- Al₃P₂As (P3m1): DFT (r2SCAN) hole conductivity effective mass (directional harmonic mean) 0.335 mₑ
- Li2Bi2O2SSe (P4mm): vdW-DF2 hole conductivity effective mass (directional harmonic mean) 0.879 mₑ
- Cd₄Al₃GaAs₄O₄ (P1): DFT-PBEsol (remark: doubtful: the gap is so narrow that the bands may be inverted) hole conductivity effective mass (directional harmonic mean) 0.572 mₑ
- Rb2TeBr3Cl3 (Cm): r2SCAN+D3(BJ)-ATM hole conductivity effective mass (directional harmonic mean) 1.503 mₑ
- BaSr₂As₂ (P-3m1): DFT-PBEsol (remark: doubtful) hole conductivity effective mass (directional harmonic mean) 0.589 mₑ
- Rb2TeO4 (I-42m): DFT (LDA) (remark: doubtful) hole conductivity effective mass (directional harmonic mean) 6.937 mₑ
- ZrSi₃C₄ (P-4m2): DFT-PBEsol (remark: doubtful) hole conductivity effective mass (directional harmonic mean) 0.728 mₑ
- half-Heusler VCoGe: DFT-PBEsol (remark: doubtful) hole conductivity effective mass (directional harmonic mean) 1.428 mₑ
- Ge₂SO₃ (P2₁): r2SCAN+rVV10 hole conductivity effective mass (directional harmonic mean) 3.050 mₑ, alloy formation enthalpy from the P41212 parent compounds GeO₂ and GeS₂ 36.48 meV atom⁻¹
- Rb₂TlPO₄ (I-42m): HLE16 (remark: doubtful) hole conductivity effective mass (directional harmonic mean) 5.289 mₑ
- K₂FeGeTe₄ (I-42m): DFT (r2SCAN) (remark: doubtful: the gap is so narrow that the bands may be inverted) hole conductivity effective mass (directional harmonic mean) 0.560 mₑ
- ZnHfN₂ (I4₁/amd): DFT (r2SCAN) hole conductivity effective mass (directional harmonic mean) 0.577 mₑ